Computed values

crystal & space group & case & functional & remark & result & observed \\
\hline
copper iron fluoride CuFeF5 & P-1, No. 2 & - & r2SCAN+U & has imaginary modes; without LO-TO splitting & highest optical phonon frequency at Γ 590 1/cm & - \\
InCuSiTe4 & I-4, No. 82 & - & r2SCAN+rVV10 and r2SCAN & - & C16 -1.0 GPa & - \\
Na2Ni3P2O10H2 & C2/m, No. 12 & - & r2SCAN+U & without LO-TO splitting & highest optical phonon frequency at Γ 3500 1/cm & - \\
Al2SiTe & I-42d, No. 122 & - & r2SCAN and r2SCAN+rVV10 & - & largest ωLO among the polar modes 489 1/cm & - \\
Y2Ti2O5S2 & I4/mmm & - & DFT (r2SCAN) & - & static dielectric constant κ 35.0 & - \\
CaSc2ZrO6 & R3 & - & DFT (r2SCAN) & - & C15 7.7 GPa & - \\
Dy2O3 & P-3m1 & - & DFT (r2SCAN) & - & Fröhlich binding energy for holes 186 meV; Fröhlich polaron binding energy Ep (electron) 157 meV & - \\
Nb2Li16ON8 & R-3, No. 148 & - & DFT (r2SCAN) & - & largest phonon frequency in the Brillouin zone 825 1/cm; highest longitudinal-optic mode frequency at the Brillouin zone centre 815 1/cm; arithmetic mean of the phonon frequencies 424 1/cm; Debye temperature from the mean lattice vibrational frequency 814 K; largest phonon DOS gap 29 1/cm; zero-point vibrational energy 78.9 meV per atom & - \\
scandium aluminum nitride ScAlN2 & Pmc21, No. 26 & - & DFT (r2SCAN) & signs depend on the cell's orientation & piezoelectric modulus d15 1.6 pC/N; piezoelectric modulus d24 1.5 pC/N; piezoelectric modulus d31 18.3 pC/N; piezoelectric modulus d32 30.7 pC/N; piezoelectric modulus d33 -70.4 pC/N & - \\
LiOH·H2O & C2/m, No. 12 & hole carriers & r2SCAN+SOC & - & highest power factor normalised by the relaxation time at 300 K 23 ×10¹⁰ W/(m K² s); highest power factor normalised by the relaxation time at 600 K 35 ×10¹⁰ W/(m K² s); highest power factor normalised by the relaxation time at 900 K 37 ×10¹⁰ W/(m K² s) & - \\
zinc beryllium sulfide ZnBeS2 & Pna21, No. 33 & - & DFT (r2SCAN) & - & C11 154 GPa; C12 59.2 GPa; C13 41.5 GPa; C22 158 GPa; C23 43.8 GPa; C33 186 GPa & - \\
Mo2TeSe3 & P3m1, No. 156 & - & r2SCAN+rVV10 and r2SCAN & - & average energy of the polar longitudinal-optic modes 30 meV & - \\
magnesium zinc fluoride Mg2ZnF6 & P-3m1, No. 164 & 300 K & DFT (r2SCAN) & - & wavenumber below which vibrational modes carry 50% of the heat current 66 1/cm; wavenumber below which vibrational modes carry 90% of the heat current 207 1/cm & - \\
GeSiO4 & P3121, No. 152 & inner-shell 2p electrons of Si atoms, reference: silicon, in space group 227 & DFT (r2SCAN) & - & EB measured from E_VBM 99.48 eV; XPS chemical shift 0.69 eV; initial-state contribution to the core-level shift -1.76 eV; core-hole screening contribution to the binding energy shift 2.45 eV & - \\
indium gallium oxide InGaO3 & R-3, No. 148 & - & DFT (r2SCAN) & - & mean on-site force constant Φii of In 278 N/m; mean on-site force constant Φii of Ga 254 N/m; mean on-site force constant Φii of O 212 N/m & - \\
alpha-SnO & P4/nmm & O 1s core level, reference: IrO2, in space group 136 & DFT (r2SCAN) & - & core-electron binding energy (CEBE) measured from the Fermi level 530.01 eV; XPS chemical shift 0.01 eV; initial-state contribution to the core-level shift -0.42 eV; core-hole screening contribution to the binding energy shift 0.43 eV & - \\
TiSe2O6 & P21/c, No. 14 & 300 K & DFT (r2SCAN) & - & lattice contribution to the thermal conductivity along a within one grain of size 100 nm 1.7 W m-1 K-1; intragrain lattice thermal conductivity along b for a grain size of 100 nm 1.4 W m-1 K-1; lattice contribution to the thermal conductivity along c within one grain of size 100 nm 1.1 W m-1 K-1 & - \\
hafnium zirconium oxide Hf3ZrO8 & I-42m, No. 121 & hole carriers & HSE06+SOC & - & Seebeck coefficient (1e+18 cm⁻³ doping, 300 K) 760 uV/K; Seebeck coefficient (1e+19 cm⁻³ doping, 300 K) 562 uV/K; Seebeck coefficient (1e+20 cm⁻³ doping, 300 K) 367 uV/K; Seebeck coefficient (1e+21 cm⁻³ doping, 300 K) 190 uV/K & - \\
hexagonal WC & P-6m2 & - & r2SCAN+SOC & The undoped crystal's own electrons and holes change the coefficient by 10 μV/K or more up to 10²¹ per cm³ at 300 K, up to 10²¹ at 600 K and up to 10²¹ at 900 K, and the second set's often at heavier doping and lower temperature too. Those values hang on the overlap, and on giving electrons and holes the same relaxation time. r2SCAN can close a real gap. HSE06 gives these bands no gap & intrinsic conductivity normalised by the relaxation time τ at 300 K 160 ×10¹⁸ per Ω m s; intrinsic conductivity normalised by the relaxation time τ at 600 K 170 ×10¹⁸ per Ω m s; intrinsic conductivity normalised by the relaxation time τ at 900 K 170 ×10¹⁸ per Ω m s & - \\
strontium tin sulfide SrSnS2 & P21/c, No. 14 & electron carriers & r2SCAN+SOC & - & Seebeck coefficient (1e+18 cm⁻³ doping, 300 K) -463 uV/K; Seebeck coefficient (1e+19 cm⁻³ doping, 300 K) -270 uV/K; Seebeck coefficient (1e+20 cm⁻³ doping, 300 K) -113 uV/K; Seebeck coefficient (1e+21 cm⁻³ doping, 300 K) -30 uV/K & - \\
samarium copper antimonide Sm3Cu3Sb4 & I-43d, No. 220 & - & DFT (r2SCAN) & - & largest phonon frequency in the Brillouin zone 193 1/cm; arithmetic mean of the phonon frequencies 123 1/cm; Debye temperature from the mean lattice vibrational frequency 236 K; largest phonon DOS gap 0 1/cm; zero-point vibrational energy 22.9 meV per atom; specific heat at constant volume at 298 K 0.214 J g⁻¹ K⁻¹ & - \\
barium iron rhenium oxide Ba2FeReO6 & I4/mmm, No. 139 & - & r2SCAN+U & In frozen waves, with the same functional and other k-points, the mode nearest to the one at 408 cm⁻¹ lies at 391, so that frequency is doubtful & percent change in lattice parameter a per 1% change in volume 0.40; percent c-axis strain at 1% volumetric strain 0.20 & - \\
AuPO4 & C2/c, No. 15 & - & DFT (r2SCAN) & - & specific heat at constant volume at 298 K 0.333 J g⁻¹ K⁻¹ & - \\
CuLaBaTeS2 & Cmcm, No. 63 & - & r2SCAN and r2SCAN+rVV10 & - & electronic dielectric constant 6.08; ε_ionic 7.13; index of refraction (n) 2.47; optical anisotropy Δn 0.249; reflectance R (hν < Eg) 0.179; electronic polarizability 26.3 Å³ per formula unit & - \\
barium yttrium oxide Ba2Y2O5 & C2/m, No. 12 & - & DFT (r2SCAN) & - & strongest infrared line wavenumber 246 1/cm; integrated intensity of the strongest infrared absorption band 1920 km/mol; infrared intensity sum 7130 km/mol; largest ωLO among the polar modes 562 1/cm & - \\
PtGeS4 & C2/m & at 600 K & r2SCAN+rVV10 & - & wavenumber below which vibrational modes carry 50% of the heat current 64 1/cm; wavenumber below which vibrational modes carry 90% of the heat current 142 1/cm & - \\
TlZrF5 & P21/c & electrons & r2SCAN+SOC & - & Seebeck coefficient (1e+18 cm⁻³ doping, 900 K) -738 uV/K; Seebeck coefficient (1e+19 cm⁻³ doping, 900 K) -540 uV/K; Seebeck coefficient (1e+20 cm⁻³ doping, 900 K) -342 uV/K; Seebeck coefficient (1e+21 cm⁻³ doping, 900 K) -151 uV/K & - \\
Cu2MgRh4S8 & R-3m & - & r2SCAN+SOC & The undoped crystal's own electrons and holes change the coefficient by 10 μV/K or more up to 10¹⁸ per cm³ at 300 K, up to 10²⁰ at 600 K and up to 10²¹ at 900 K, and the second set's often at heavier doping and lower temperature too. Those values, of which some even have their sign reversed, hang on the gap, and on giving electrons and holes the same relaxation time. r2SCAN usually makes a gap too narrow. HSE06 gives these bands a gap of 0.98 eV & intrinsic charge-carrier density (ni, 300 K) 1.7e+17 cm^-3; intrinsic charge-carrier density (ni, 600 K) 1.3e+19 cm^-3; intrinsic charge-carrier density (ni, 900 K) 7.1e+19 cm^-3 & - \\
zinc oxide ZnO & P63mc, No. 186 & 300 K & DFT (r2SCAN) & - & a-axis phonon thermal conductivity κph 34 W m-1 K-1; b-axis lattice thermal conductivity 34 W m-1 K-1; κph ∥ c 28 W m-1 K-1 & ZnO (wurtzite, P63mc): thermal conductivity 60 W/(m K) (in the basal plane), thermal conductivity 69 W/(m K) (along c) \\
barium yttrium gold selenide BaYAuSe3 & Cmcm, No. 63 & electron carriers & r2SCAN+SOC & - & Seebeck coefficient (1e+18 cm⁻³ doping, 900 K) -659 uV/K; Seebeck coefficient (1e+19 cm⁻³ doping, 900 K) -461 uV/K; Seebeck coefficient (1e+20 cm⁻³ doping, 900 K) -267 uV/K; Seebeck coefficient (1e+21 cm⁻³ doping, 900 K) -97 uV/K & - \\
VMoO5 & P4/n & at 600 K & r2SCAN+U+rVV10 & - & median heat-carrier MFP 11 nm; median group velocity of heat-carrying phonons 2.8 km/s; median phonon lifetime (heat-carrying modes) 4.0 ps & - \\
ScSe2 & C2/m & at 300 K & DFT (r2SCAN) & - & median velocity of phonons carrying heat along the worst-conducting direction 1.5 km/s; median τ of heat-carrying phonons along the direction of lowest κ 35 ps & - \\